| formula | system | method | remark | result |
|---|---|---|---|---|
| Si_Ti substitutional defect at the coherent heterointerface of C54 TiSi2(001) and α-quartz SiO2(0001) (O-terminated) | substituting on the most compressed Ti site, one antisite atom per 0.59 nm², matched at 1:1 surface cells, rotated by 0.1°, SiO2 strained by -2.9% and -3.4%, with a the shortest axis and c the longest | r2SCAN | not checked against measurements; an idealized interface, with no sites tried inside the SiO2; the antisite atom relaxes over 1 Å off that site | segregation energy from a substitutional site in bulk TiSi2 (negative if bound) -3.47 eV |
| Si substituting for Ti at the metastable form of the coincidence interface of C54 TiSi2(001) with N-terminated wurtzite AlN(000-1) | substituting on the most open Ti site, one antisite atom per 0.79 nm², matched at 4:9 surface cells, rotated by 0.1°, AlN strained by 2.5% and 1.9%, with a the shortest axis and c the longest | r2SCAN | not checked against measurements; an idealized interface, with no sites tried inside the AlN; the clean interface may be only metastable | segregation energy from a substitutional site in bulk TiSi2 (negative if bound) -2.68 eV |
| B substituting for Si at the (113) twin boundary in C54 TiSi2 | one solute atom per 0.72 nm², with a the shortest axis and c the longest | r2SCAN | not checked against measurements; the solute relaxes over 1 Å off that site | segregation energy from a substitutional site in bulk TiSi2 (negative if bound) (most stable site) -1.74 eV |
| Cl substituting for Ti at the coincidence interface of C54 TiSi2(001) with Si-terminated 3C-SiC(111) | substituting for Ti 0.6 Å from the interface plane, one solute atom per 0.59 nm², matched at 3:7 surface cells, rotated by 10.7°, SiC strained by 1.6% and 1%, with a the shortest axis and c the longest | r2SCAN | not checked against measurements; an idealized interface, with no sites tried inside the SiC; the two sides sheared, so it depends on the coverage; the solute relaxes over 1 Å off that site | segregation energy from a substitutional site in bulk TiSi2 (negative if bound) -2.81 eV |
| B substituting for Si at the coincidence interface of C54 TiSi2(001) with two sheets of graphene | one solute atom per 0.59 nm², matched at 1:4 surface cells, rotated by 0.1°, graphene strained by -2.8% and -3.4%, with a the shortest axis and c the longest | r²SCAN+rVV10 | not checked against measurements; an idealized interface, with no sites tried inside the graphene | segregation energy from a substitutional site in bulk TiSi2 (negative if bound) (most stable site) -1.39 eV |
| As substituting for Si at the coincidence interface of C54 TiSi2(001) with Ta-terminated WC-type TaN(0001) | 1 solute atom/1.38 nm², supercell matching 7:19 surface cells, rotation θ = 4.2°, ε(TaN) = -1.2%, -1.8%, with a < b < c | RPBE | not checked against measurements; an idealized interface, with no sites tried inside the TaN | segregation energy from a substitutional site in bulk TiSi2 (negative if bound) (most stable site) -0.36 eV |